Computed values

NiCr$_3$O$_6$ (space group R$\bar{3}$) by r2SCAN+U -> formation energy per atom -2.03 eV atom⁻¹
ZrNiPt (space group Pnma) by r2SCAN meta-GGA -> G-modulus 39 GPa, elastic modulus 109 GPa
K$_4$LiMn$_3$H$_{12}$ (space group Im$\bar{3}$m) by r2SCAN meta-GGA -> ρ 2.29 g/cc, cohesive energy 2.35 eV atom⁻¹, DOS at E$_F$ 0.122 per eV per atom
RbTlS$_3$ (space group P2$_1$) by r2SCAN+rVV10 -> magnetic moment 0.00 μB/atom